Computed values

O interstitial defect near the interface between SiO$_2$ and the underlying Si$_3$N$_4$, 5.5 Å deep in the amorphous SiO$_2$ measured from interface #1, number of Si bonds 2 for charge 0 e and 2 for charge -2 e by TASK (remark: one site in one model; a metastable level in HSE06; the defect moves or rebonds away from this site; the same calculation in HSE06 missed its lab check) -> E$_t$ − E$_v$ (0/-1), a-Si$_3$N$_4$ 0.98 eV